First-principles data

compound	symmetry	functional	result
MoWSe4	P-6m2	rev-vdW-DF2	calculated density 8.011 g/cm3; average nearest-neighbor distance ⟨dNN⟩ 2.543 Å; cell parameter a 3.303 Å; c-axis length 13.07 Å; mean Se-site bond distance (CN = 3) 2.543 Å
VZr2HfO8	Pmm2	PBE	calculated density 6.781 g/cm3; average nearest-neighbor distance ⟨dNN⟩ 2.032 Å; cell parameter a 3.552 Å; cell parameter along the b axis 3.556 Å; c-axis length 10.46 Å; mean V-site bond distance (CN = 4) 1.986 Å